r²SCAN ΔSCF run on ZrSiO4 [I41/amd], vacancy of Si, charge -4, atom: O with 2 Zr at 1.90 to 2.01 Å, 1.8 Å from the defect (remark: such values missed their lab check) finished: O 1s core-level binding energy shift from the defect-free crystal = -3.27 eV, initial-state term of ΔEB(O 1s) (defective minus perfect crystal) = -2.62 eV, screening contribution to the O 1s binding-energy shift with respect to the pristine crystal = -0.65 eV
LAK ΔSCF on r²SCAN geometries run on amorphous InGaZnO4 of low density (4.75 g/cm³), O atom (neighbours Ga at 1.81 Å (which has 4 O), Zn at 1.98 Å (4 O), In at 2.14 Å (5 O); 3.23 Å from the defect) at an O vacancy holding one H (charge -1; as H on metal; the missing O was bonded to 2 In and 1 Ga; nearest metals Ga at 1.6 Å, In at 2.3 Å, Ga at 3.3 Å, In at 3.6 Å and In at 3.7 Å) (remark: not checked against measurements; a learned potential made the glass; metals trap two of the electrons, and in HSE06 such forms are almost never as stable as charge +1; without the cell's charged background, about 0.2 eV higher per unit of positive charge) finished: XPS chemical shift ΔEb of the O 1s level relative to its mean in the defect-free film = -0.51 eV
HSE06 ΔSCF run on amorphous Al2O3 on an amorphous InGaZn4O7 substrate, O atom (bonded to 1 H at 0.96 Å, 2 Zn at 1.97 to 2.08 Å and 1 In at 2.22 Å; bonded to the added H; 2.9 Å into the amorphous InGaZn4O7 from the interface) at Al on Zn's site with added H (charge +2; 2.2 Å into the amorphous InGaZn4O7 from the interface) in a stack (remark: atoms' shifts narrowly missed their lab check; one small model of the interface; includes a wider rearrangement of the stack) finished: O 1s core-level shift with respect to the mean binding energy in the interior of a-InGaZn4O7 without the defect = 2.04 eV
r²SCAN ΔSCF run on amorphous In-Ga-Zn oxide (In:Ga:Zn = 3:1:1), O atom (neighbours In at 2.01 Å (which has 5 O), In at 2.08 Å (6 O), In at 2.16 Å (5 O); 2.69 Å from the defect) at an O vacancy (charge +2; the missing O was bonded to 2 In and 2 Zn; nearest metals Zn at 2.2 Å, In at 2.4 Å, In at 2.5 Å, Zn at 2.7 Å and Ga at 3.4 Å) (remark: not checked against measurements; a learned potential made the glass; without the cell's charged background, about 0.2 eV higher per unit of positive charge) finished: XPS chemical shift ΔEb of the O 1s level relative to its mean in the defect-free film = -0.18 eV
RPBE ΔSCF on r²SCAN+rVV10 geometries run on pristine Ir(111), O atom (in O2; bonded to O, and to Ir of the surface) of reacted O3 (split into O2 (on Ir) and O (on Ir)), adsorbed at a surface density of 0.98 × 10¹⁴ per cm² (remark: not checked against measurements; other products may be lower) finished: O 1s BE shift vs. O bound to O in O3(g), with the adsorbate-free surface's work function added = -5.72 eV
HSE06 ΔSCF on r²SCAN geometries run on amorphous In-Ga-Zn oxide (In:Ga:Zn = 1:3:6), O atom (of a hydroxyl; neighbours Zn at 1.94 Å (which has 4 O), Zn at 2.07 Å (3 O), Ga at 2.34 Å (5 O); H at 0.979 Å; 0.98 Å from the defect) at interstitial H (charge -1; as a hydroxyl; nearest metals Zn at 2.4 Å, Zn at 2.5 Å, Ga at 2.8 Å, Ga at 2.9 Å and Zn at 2.9 Å) (remark: a learned potential made the glass; it may ionize in a larger cell; metals trap two of the electrons, and in HSE06 such forms are almost never as stable as charge +1; without the cell's charged background, about 0.2 eV higher per unit of positive charge) finished: XPS chemical shift ΔEb of the O 1s level relative to its mean in the defect-free film = 0.60 eV
PBEsol ΔSCF on r²SCAN+rVV10 geometries run on dried amorphous SiO2 surface with strained, exposed Si and a free OH density of 1.4 nm⁻², O atom (in C3H7O; bonded to C, and to Si of the surface; accepting an H bond from O) of reacted iPrOH (split into C3H7O (on Si) and H (on O)), adsorbed at a surface density of 0.69 × 10¹⁴ per cm² (remark: not checked against measurements; one small patch, and a learned potential made the glass; the surface is metastable, as it has a lower form; other products may be lower) finished: core-level O 1s binding-energy shift (relative to O bonded to H and C in gaseous iPrOH) = -0.25 eV
HSE06 ΔSCF on r²SCAN geometries run on amorphous Ga-Zn oxide (Ga:Zn = 5:1), O atom (of a hydroxyl; neighbours Ga at 1.90 Å (which has 4 O), Ga at 1.93 Å (5 O); H at 0.996 Å; 1.0 Å from the defect) at an O vacancy holding two H (charge +2; as one H on metal and a hydroxyl; the missing O was bonded to 2 Ga and 2 Zn; nearest metals Ga at 1.8 Å, Zn at 2.2 Å, Ga at 2.3 Å, Zn at 2.5 Å and Ga at 3.2 Å) (remark: a learned potential made the glass; without the cell's charged background, about 0.2 eV higher per unit of positive charge) finished: XPS chemical shift ΔEb of the O 1s level relative to its mean in the defect-free film = 0.99 eV